First-principles data

We ran r2SCAN+rVV10 on NaLiPbSe2 [C2/m] and found that its magnitude of the Li quadrupole coupling constant is 0.033 MHz, its highest pure quadrupole resonance frequency of lithium is 0.017 MHz, its EFG Vzz (Pb) is -14.0 ×10²¹ V/m² and its EFG asymmetry parameter η at the Pb site is 0.52.
We ran r²SCAN on rhombohedral YScAu₄Al₂ [R-3m, rhombohedral] and found that its Re εr at 633 nm wavelength is -8.1 and its imaginary relative permittivity (2nk) at 633 nm is 15.
We ran r2SCAN+U on perovskite KNiF3 [Pm-3m] and found that its average Bader volume of K is 17.2 Å^3, its average Bader volume of Ni is 8.5 Å^3 and its average Bader volume of F is 13.0 Å^3.
We ran r²SCAN on Fe2HfSb [P63/mmc] and found that its electron occupation of the 3d subshell per iron atom is 6.9, its centroid of the occupied Fe 3d PDOS (EF = 0) is -2.13 eV, its electron occupation of the 5d subshell per hafnium atom is 3.2, its centroid of the occupied Hf 5d PDOS (EF = 0) is -2.31 eV, its electron occupation of the 5s subshell per antimony atom is 1.5 and its centroid of the occupied Sb 5s PDOS (EF = 0) is -10.68 eV.
We ran r²SCAN on orthorhombic Mg₈Ga₂Al [Immm, orthorhombic] and found that its C44 is 29.9 GPa, its C55 is 5.1 GPa and its C66 is 28.8 GPa.
We ran r²SCAN on monoclinic TlBaSrYCu₂O₇ [Pm, monoclinic] and found that its V/N is 13.8 Å³/atom.
We ran r²SCAN on orthorhombic YNbCo₂Sb₂ [Pmn2₁, orthorhombic] and found that its average Bader volume of Y is 15.0 Å^3, its average Bader volume of Nb is 15.4 Å^3, its average Bader volume of Co is 15.6 Å^3 and its average Bader volume of Sb is 26.3 Å^3.
We ran r²SCAN on monoclinic Y₂PtCu [P2₁/m, monoclinic] and found that its formation energy is -0.84 eV per atom.
When trigonal Ti₂Ni₄Al₃ [P-3m1, trigonal] is calculated with r²SCAN, the absorption cross section per unit volume of a small sphere in water from 400 to 700 nm is 10 μm²/μm³ and the absorption cross section per unit volume of a small sphere in water from 700 to 1350 nm is 6.2 μm²/μm³.
When orthorhombic Mn₅Pt₆Al [Cmmm, orthorhombic] is calculated with r²SCAN, the nearest-neighbour Pt–Al distance is 2.66 angstrom and the nearest-neighbour Mn–Pt distance is 2.68 angstrom.
When rhombohedral Li₃CrCl₆ [R-3, rhombohedral] is calculated with r2SCAN+U, the energy above hull (E_hull) is 43 meV atom⁻¹ and the mass per unit volume is 2.34 g/cm^3.
We ran r²SCAN on Sr2PtCuN [P4/mmm] and found that its C11 is 133 GPa, its C12 is 37.3 GPa, its C13 is 33.9 GPa, its C33 is 197 GPa, its C44 is 27.0 GPa and its C66 is 37.7 GPa.
When tetragonal KNa₄CuO₂Te [P4/mmm, tetragonal] is calculated with r²SCAN, the V/N is 22.2 Å³/atom.
When Zn3SbBr3 [Pm] is calculated with r2SCAN+rVV10, the formation energy is -0.62 eV per atom.
We ran r²SCAN on TaCo2B [P21/c] and found that its bulk elastic modulus is 267 GPa.
When tetragonal YRuGa₅ [P4/mmm, tetragonal] is calculated with r²SCAN, the Im ε_inter at ħω = 3 eV is 17 and the Im ε_inter at ħω = 5 eV is 8.5.
When cubic BaCu₁₃ [Fm-3c, cubic] is calculated with r²SCAN, the average net Bader charge per Ba atom is 1.27 e and the average net Bader charge per Cu atom is -0.10 e.
When orthorhombic Sc₂HfCu₄Si₄ [Immm, orthorhombic] is calculated with r²SCAN, the Re εr at 633 nm wavelength is 11 and the imaginary relative permittivity (2nk) at 633 nm is 18.
We ran r2SCAN+rVV10 on C6H5K2NaO7 [P-1] and found that its band gap pressure coefficient is -20.9 meV/GPa, its theoretical volume deformation potential of the band gap aV is 0.59 eV, its theoretical aV (lowest direct gap) is 0.63 eV and its bulk modulus of elasticity is 28.3 GPa.
When Hf2SnN MAX phase [P63/mmc] is calculated with r²SCAN, the Im ε_inter at ħω = 3 eV is 15 and the Im ε_inter at ħω = 5 eV is 9.4.
We ran r2SCAN+rVV10 on Cs2SnBr5Cl [I4mm] and found that its theoretical smallest direct band-gap energy Eg,dir is 1.75 eV and its bandgap calculated with spin–orbit coupling (SOC) is 1.69 eV.
We ran r²SCAN on orthorhombic potassium stannate [Pnma, orthorhombic] and found that its average Bader volume of K is 19.7 Å^3, its average Bader volume of Sn is 12.4 Å^3 and its average Bader volume of O is 17.6 Å^3.
When CuPdRhSe4 [Imma] is calculated with HSE06, the theoretical E_gap is 0.00 eV.
When rhombohedral Ca₄In₃ [R-3, rhombohedral] is calculated with r²SCAN, the 3d-projected local density of states at the Fermi level per eV per calcium atom is 0.34, the 5s-projected local density of states at the Fermi level per eV per indium atom is 0.037 and the 5p-projected local density of states at the Fermi level per eV per indium atom is 0.56.